Calculated properties

formula; space group; system; theory; remark; hafnium-177 hyperfine interaction tensor eigenvalue closest to zero [MHz]; hafnium-177 hyperfine interaction tensor eigenvalue with the middle absolute value [MHz]; ¹⁷⁷Hf A-tensor eigenvalue of largest magnitude [MHz]
cubic Y2O3; Ia-3; Hf on Y's site next to a vacancy of Y, charge -1, spin 1/2, on the Y site with 6 O at a mean 2.28 Å and the Y site with 6 O at a mean 2.28 Å, about C1 symmetry, nucleus: Hf with 6 O at 1.98 to 2.27 Å, part of the defect, 5.67 Å from the atom with the most spin; DFT-HSE06; "this charge is never the stable one; the isotropic part lacks core polarization"; 0.03; -0.04; -0.05
monoclinic HfO2; P21/c; interstitial Rh, charge +2, spin 1/2, about Ci symmetry, nucleus: Hf with 7 O at 2.04 to 2.25 Å and 1 Rh at 2.57 Å, 2.57 Å from the atom with the most spin, mean of 2 alike; DFT-HSE06; "hardly checked against measurements for such a metal; the isotropic part lacks core polarization"; -1.60; -2.75; -3.35
A-lanthanum sesquioxide; -; fluorine-hafnium pair (F_O–Hf_La), charge -1, spin 1/2, on the O site with 6 La at a mean 2.73 Å, about C1 symmetry, nucleus: Hf with 5 O at 2.04 to 2.13 Å, part of the defect, 4.2 Å from the atom with the most spin; DFT-HSE06; "the cell is far too small for this state; the isotropic part lacks core polarization"; -0.30; -0.43; 2.81
wurtzite aluminium nitride; -; hafnium-vacancy pair (Hf_Al–V_Al), charge -1, spin 1/2, about C1 symmetry, nucleus: Hf with 5 N at 1.93 to 2.54 Å, part of the defect, 4.3 Å from the atom with the most spin; DFT-HSE06; the isotropic part lacks core polarization; -0.08; -0.39; -0.54
HfSiO4; I41/amd; Ti on Hf's site next to a vacancy of Si, charge -3, spin 1/2, about Cs symmetry, nucleus: Hf with 8 O at 1.92 to 2.36 Å, 4.5 Å from the atom with the most spin; DFT-HSE06; the isotropic part lacks core polarization; 4.13; 4.21; 5.83
ordered Hf0.5Zr0.5O2; Pc, monoclinic; carbon-gallium pair (C_O–Ga_Hf), polar orthorhombic phase, Hf and Zr in alternate (001) planes, charge 0, spin 1/2, on the O site with 2 Hf and 1 Zr at a mean 2.11 Å, about C1 symmetry, nucleus: Hf with 7 O at 2.09 to 2.29 Å, 3.06 Å from the atom with the most spin; DFT-HSE06; "this charge is never the stable one; the isotropic part lacks core polarization"; 21.0; 21.1; 24.6